{"formula": "fluorinated monoclinic HfO2(-111), with 18.3 F per nm²", "case": "reaction Hf(py)* + 4 F* → Hf vacancy + HfF4(py)(g) (py = pyridine) at a top Hf atom (originally bonded to 6 F; already out on the surface, 6.3 Å from its lattice site), in a rebuilt form of the surface, 1.31 nm² cell", "xc": "rev-vdW-DF2//r²SCAN+rVV10", "remark": "not checked against measurements; the surface has many rebuilt forms, and lower ones may exist; the surface is metastable, as it has a lower form", "ΔE_des of the etch product [eV]": 2.42}